Calculated properties

According to r2SCAN meta-GGA, In4GaP2Sb3 (No. 160) has a volume of 30.0 Å³ per atom.